Simulation summary

[optB86b-vdW] 1L-GaTe (GaSe type) on polar 1L α-In2Se3, 1×1 on 1×1 supercell, polar layer strained to match, its dipole pointing toward the GaSe-type GaTe on its fourfold side (remark: not checked against measurements; sensitive to the choice of valence shells): interlayer binding energy = 19.35 meV/Å², interlayer spacing between the facing atomic planes = 3.120 Å
[r²SCAN+rVV10] bilayer of GaSe-type Ga2SSe (Se-Ga-Ga-S from the bottom) on ZrS2 sliding from AbC AccA to AbC BaaB stacking, stacking listed bottom to top, anions in uppercase, layers strained to a common in-plane lattice constant (remark: not checked against measurements): interlayer binding energy (in AbC AccA stacking) = 16.42 meV/Å², sliding barrier (out of AbC AccA stacking) = 20.25 meV per unit cell, sliding barrier per area (out of AbC AccA stacking) = 1.736 meV/Å², sliding barrier (out of AbC BaaB stacking) = 5.80 meV per unit cell
[DFT-LDA] α-In2Se3-type In2S3 bilayer with the fourfold sides facing outward, sliding AbBcA BaCcB → AbBcA CbAaC, biaxial strain ε = +4%, site order: bottom to top, uppercase = anion (remark: not checked against measurements; the LDA lacks long-range dispersion): interlayer binding energy = 11.67 meV/Å²
[rev-vdW-DF2] antiparallel bilayer of H-WTe2 on HfS2 sliding from AbC AcA to AbC BaB stacking, stacking listed bottom to top, anions in uppercase, layers strained to a common in-plane lattice constant (remark: not checked against measurements; rough, as the gap is nearly or fully closed; sensitive to the choice of valence shells): interlayer binding energy (in AbC AcA stacking) = 22.20 meV/Å², sliding barrier (out of AbC AcA stacking) = 35.04 meV per unit cell, sliding barrier per area (out of AbC AcA stacking) = 3.171 meV/Å², sliding barrier (out of AbC BaB stacking) = 2.76 meV per unit cell, peak interlayer shear stress (out of AbC AcA stacking) = 581 MPa